Within r²SCAN, PdGeS (space group Pca21) is found to have a shear modulus of 63 GPa and a Young's modulus of 161 GPa. Within HSE, V4Ga2O9 (space group P-3c1, #165) is found to have a theoretical electronic band gap of 2.32 eV. A (001)-oriented surface of AuN5O14 (space group P21/c, #14) was studied in r²SCAN, where its surface energy per unit area equals 0.11 J/m2. Within HSE, AlIn2P3 (space group Imm2, #44) is found to have a cell volume per atom of 23.8 Å³ per atom. Ga7InN8 (space group Cm, #8) was studied in r²SCAN, where its bulk modulus B equals 187 GPa. V3Fe2CuO12 (space group P-1, #2) (gap: own, wavelength: 248, period: 100, width: 30, height: 150) was studied in r2SCAN+U, with independent particles, where its optical constant n of the film at a wavelength of 248 nm equals 2.10 and its imaginary refractive index k of the film at 248 nm equals 1.11. PbCaO3 (space group Pnma, #62) was studied in r²SCAN, where its ε∞ equals 5.42, its frequency of the softest optical mode at the Brillouin-zone center equals -15 cm^-1 and its highest zone-centre vibrational frequency including the LO shift equals 623 cm^-1. PtCu2Y2SrBa2O10 (space group C2/m, #12) was studied in r2SCAN+U, where its bulk modulus B equals 116 GPa. Within r²SCAN, a (110)-oriented surface of Ga3PtSc4 (space group Im-3m, #229) is found to have a surface energy per unit area of 1.15 J/m2. BaTe2O6 (space group Cmcm) was studied in r²SCAN, where its lattice thermal conductivity along the a axis at 300 K from the Boltzmann transport equation with r2SCAN equals 2.57 W m-1 K-1, its κ_lat,b (300 K, BTE, r2SCAN) equals 0.71 W m-1 K-1, its lattice thermal conductivity along [001] at 300 K obtained by solving the BTE with r2SCAN force constants equals 2.16 W m-1 K-1, its Λ50 at 300 K (phonon BTE, r2SCAN) equals 2.8 nm, its average lattice thermal conductivity κL at 300 K without isotope scattering (Boltzmann transport equation, r2SCAN) equals 1.82 W m-1 K-1 and its proportion of heat-carrying phonon scattering due to four-phonon interactions in an r2SCAN BTE calculation at 300 K equals 14.5 %. ZnMgSi2As4 (space group I-4, #82) was studied in Boltzmann equation in r2SCAN, where its Wigner coherence term as a fraction of the total lattice thermal conductivity at 300 K (r2SCAN, Boltzmann transport) equals 0.49 %, its κL anisotropy (max/min) at 300 K from the r²SCAN phonon BTE equals 1.01, its lattice thermal conductivity along the least conductive direction at 300 K (BTE, r2SCAN) equals 16.32 W m-1 K-1, its ⟨Γ/ω⟩ (phonon BTE, r2SCAN, 300 K) equals 0.62 % and its average lattice thermal conductivity at 300 K (r2SCAN) equals 16.4 W m-1 K-1. CaLu2O4 (space group Pnma) was studied in perturbation theory (r2SCAN), where its optical dielectric constant (AMSET input) equals 4.0.